AlN(10-10) facet whose top Al atoms each carry one OH and whose top N atoms each carry one H, etch step *Al + *OH + HF(g) → *Al-F + H2O(g) (HF turning OH into H2O), 0.93 nm² cell / r2SCAN+rVV10 (remark: the surface is metastable, as it has a lower form) / Al-F distance at the transition state (a bond that the reaction forms): 2.52 Å / O-H distance at the transition state (a bond that the reaction forms): 1.08 Å / scissile F–H bond length in the transition structure: 1.31 Å / scissile O–Al bond length in the transition structure: 1.84 Å / lower bound on the imaginary frequency of the transition state: 240 cm^-1
RuAl(110) with 1.0 F per nm² on its terrace, etch step *AlF + *F → AlF2(g) (the Al is an adatom, and takes F from the terrace), 1.00 nm² cell / r2SCAN+rVV10 (remark: r2SCAN+rVV10's magnetism here may be an artefact) / r(Al-F) at the TS, bond formed: 2.55 Å / Al-F separation at the saddle point (bond broken in the reaction): 1.77 Å / Ru–F distance at the saddle point, shorter of two bonds broken by the reaction: 2.72 Å / Ru-F distance at the transition state, a bond that the reaction breaks, longer of two: 2.74 Å / lower bound on the imaginary frequency of the transition state: 165 cm^-1
hydroxylated α-Al2O3(0001), with 5.1 terminal OH and 5.1 bridging OH per nm², etch step *Al + *OH + HF(g) → *Al-F + H2O(g) (HF turning OH into H2O), 1.37 nm² cell / r2SCAN+rVV10 / r(Al-F) at the TS, bond formed: 2.44 Å / r(O-H) at the TS, bond formed: 1.11 Å / F-H separation at the saddle point (bond broken in the reaction): 1.25 Å / O-Al separation at the saddle point (bond broken in the reaction): 1.83 Å / lower bound on the imaginary frequency of the transition state: 239 cm^-1